Q: What does GGA-PBEsol give for MgLuAu2Zn2 (space group P-3m1)?
A: The elastic stiffness coefficient c33 is 113.3 GPa, the elastic stiffness coefficient c44 is 28.54 GPa, the free-carrier plasma energy averaged over all directions is 6.324 eV, the intraband plasma energy for polarisation parallel to the basal plane is 6.386 eV, the unscreened plasma frequency along c is 6.200 eV and the direction-averaged ρλ is 10.75 10⁻¹⁶ Ω m².

Q: What does GGA-PBEsol give for Y2Ni2GeSi (space group P-6m2)?
A: The elastic stiffness coefficient c33 is 94.37 GPa, the elastic stiffness coefficient c44 is 65.96 GPa, the polycrystalline Poisson's ratio ν (Hill average) is 0.303, the longitudinal sound speed in the polycrystalline material is 5.227 km s⁻¹, the polycrystalline transverse sound velocity is 2.781 km s⁻¹ and the θD^el is 356.5 K.

Q: What does r²SCAN give for tetragonal GaIn2AlN4 (space group I-4, no. 82)?
A: The elastic stiffness coefficient c33 is 221.8 GPa, the elastic stiffness coefficient c44 is 125.2 GPa, the polycrystalline Poisson's ratio ν (Hill average) is 0.287, the theoretical Vickers hardness (Hv, empirical model) is 12.69 GPa, the longitudinal sound speed in the polycrystalline material is 6.806 km s⁻¹ and the polycrystalline transverse sound velocity is 3.717 km s⁻¹.

Q: What does GGA-PBEsol give for MgLiAgTiSe4 (space group I-4)?
A: The elastic stiffness coefficient c33 is 48.71 GPa, the elastic stiffness coefficient c44 is 11.14 GPa, the Γ-point frequency of the computational cell's topmost phonon branch is 336.8 cm^-1, the alloy formation enthalpy from the I-4 parent compounds MgAg2TiSe4 and MgLi2TiSe4 is -2.488 meV per atom, the polycrystalline Poisson's ratio ν (Hill average) is 0.392 and the longitudinal sound speed in the polycrystalline material is 3.599 km s⁻¹.

Q: What does GGA-PBEsol give for trigonal LuAu2AgGa2 (space group P-3m1, no. 164)?
A: The elastic stiffness coefficient c33 is 117.7 GPa, the elastic stiffness coefficient c44 is 29.01 GPa, the free-carrier plasma energy averaged over all directions is 6.345 eV, the intraband plasma energy for polarisation parallel to the basal plane is 6.119 eV, the unscreened plasma frequency along c is 6.773 eV and the direction-averaged ρλ is 10.43 10⁻¹⁶ Ω m².

Task: estimate the GGA-PBEsol result for tetragonal NaMgAsO4 (space group I-4, no. 82).
Answer: elastic stiffness coefficient c33 50.95 GPa, elastic stiffness coefficient c44 19.84 GPa, polycrystalline Poisson's ratio ν (Hill average) 0.327, longitudinal sound speed in the polycrystalline material 4.888 km s⁻¹, polycrystalline transverse sound velocity 2.477 km s⁻¹ and θD^el 332.7 K

Task: estimate the GGA-PBEsol result for Sc3ZnGa2 (space group P4/mmm).
Answer: elastic stiffness coefficient c33 109.7 GPa, elastic stiffness coefficient c44 79.74 GPa, polycrystalline Poisson's ratio ν (Hill average) 0.270, longitudinal sound speed in the polycrystalline material 5.314 km s⁻¹, polycrystalline transverse sound velocity 2.983 km s⁻¹ and θD^el 376.8 K

Task: estimate the HSE result for Hf2SiO (space group P63/mmc).
Answer: elastic stiffness coefficient c33 287.4 GPa, elastic stiffness coefficient c44 109.7 GPa, polycrystalline Poisson's ratio ν (Hill average) 0.275, longitudinal sound speed in the polycrystalline material 5.117 km s⁻¹, polycrystalline transverse sound velocity 2.851 km s⁻¹ and θD^el 387.5 K

Q: What does r2SCAN+D3(BJ) give for hexagonal MoNbS2Se2 (space group P-6m2, no. 187)?
A: The elastic stiffness coefficient c33 is 56.34 GPa, the elastic stiffness coefficient c44 is 11.79 GPa and the polycrystalline Poisson's ratio ν (Hill average) is 0.255.

Q: What does GGA-PBEsol give for trigonal MgSn2S3 (space group P-3m1, no. 164)?
A: The elastic stiffness coefficient c33 is 100.7 GPa, the elastic stiffness coefficient c44 is 45.72 GPa, the polycrystalline Poisson's ratio ν (Hill average) is 0.291, the longitudinal sound speed in the polycrystalline material is 4.900 km s⁻¹, the polycrystalline transverse sound velocity is 2.660 km s⁻¹ and the θD^el is 316.1 K.

Q: What does GGA-PBEsol give for rhombohedral Sr2Rh3Al (space group R-3m, no. 166)?
A: The elastic stiffness coefficient c33 is 178.7 GPa, the elastic stiffness coefficient c44 is 30.66 GPa, the free-carrier plasma energy averaged over all directions is 3.767 eV, the intraband plasma energy for polarisation parallel to the basal plane is 3.713 eV, the unscreened plasma frequency along c is 3.873 eV and the direction-averaged ρλ is 17.69 10⁻¹⁶ Ω m².

Q: What does AM05 give for KLiTlSb (space group R3m)?
A: The elastic stiffness coefficient c33 is 17.74 GPa, the elastic stiffness coefficient c44 is 6.33 GPa, the polycrystalline Poisson's ratio ν (Hill average) is 0.276, the longitudinal sound speed in the polycrystalline material is 2.403 km s⁻¹, the polycrystalline transverse sound velocity is 1.336 km s⁻¹ and the θD^el is 138.8 K.